DFT results

SnSiO3 (P2/c) by r2SCAN meta-GGA → CBM effective mass 0.37 m_0
YHF2 (P4/mmm) by DFT-LDA → CBM effective mass 1.76 m_0
LuAgAs4O12 (P-1) by DFT (PBEsol) → CBM effective mass 0.43 m_0
ZnP4 (P41212), -2.4% uniaxial strain along [100] by DFT (PBEsol) (remark: doubtful) → CBM effective mass 0.55 m_0
SnZnO2 (P4mm) by DFT-LDA → CBM effective mass 0.47 m_0
PbTiBa2O6 (Amm2) by r2SCAN meta-GGA → CBM effective mass 0.48 m_0
GeSi2O6 (C2) by DFT (PBE) → CBM effective mass 0.54 m_0
zincblende AlP (F-43m), shear strain of +1.5% between the [110] and [001] directions by PBE+D3 (remark: doubtful) → CBM effective mass 0.32 m_0
Pb2SrBaO6 (Imm2), shear strain of +4.5% between the [100] and [010] directions by DFT (PBEsol) → CBM effective mass 0.50 m_0
MgCl2 (P42/mnm) by DFT (PBE) → CBM effective mass 0.37 m_0
ScGa2BN4 (Pm) by DFT (PBE) → CBM effective mass 0.33 m_0
W2ZnCdO8 (P2), biaxial ε_∥ = +1.6%, (100) plane by DFT (PBE) (remark: doubtful) → CBM effective mass 1.70 m_0
GaSc4YN6 (Cm) by rSCAN → CBM effective mass 0.28 m_0
AlGa5P4As2 (P3m1), +0.8% strain applied along the [11-20] axis by DFT (PBE) (remark: doubtful) → CBM effective mass 0.23 m_0
CsH2PO4 (P21/m), +1.12% shear strain between [001] and [010] by DFT (PBEsol) → CBM effective mass 0.47 m_0
MgGeO3 (R32) by DFT (PBE) → CBM effective mass 0.29 m_0
PbZrBa2O6 (P4/mmm) by revPBE → CBM effective mass 0.19 m_0
V4AgLuO12 (P-1), biaxial ε_∥ = +1%, (001) plane by PBEsol+U (remark: doubtful) → CBM effective mass 3.16 m_0
BSbO4 (I41/amd) by DFT-LDA → CBM effective mass 0.26 m_0
Al2CuAgSe4 (I-4) by SCAN → CBM effective mass 0.15 m_0
Sn2S3Se (Imm2), +2.4% uniaxial strain along [100] by DFT (PBEsol) → CBM effective mass 0.38 m_0
InGaB2N4 (R3m) by DFT (PBE) → CBM effective mass 0.28 m_0
GaInCu2O4 (P-3m1) by WC → CBM effective mass 0.44 m_0
Sn2GeSi3N8 (Pm), biaxial ε_∥ = -3%, (001) plane by DFT (PBEsol) → CBM effective mass 0.36 m_0
BaHfTi2O7 (Imma), at 16 GPa by DFT (PBEsol) → CBM effective mass 0.89 m_0
BPO4 (I222) by DFT-LDA → CBM effective mass 0.65 m_0
WTeMo2O12 (P4), -1.5% biaxial strain in the (100) plane by r2SCAN meta-GGA (remark: doubtful) → CBM effective mass 0.26 m_0
Au2CuTeS3I (Cm) by DFT (PBE) → CBM effective mass 0.56 m_0
Na2CO3 (C2/m) by GLLB-SC → CBM effective mass 0.67 m_0
tetragonal PbCsI3 by DFT (PBEsol) → CBM effective mass 0.17 m_0
HfSnSiO6 (P2), -1.5% strain applied along the [010] axis by DFT-LDA → CBM effective mass 0.76 m_0
Sc2Ge2Te5 (P-3m1) by rVV10 → CBM effective mass 0.52 m_0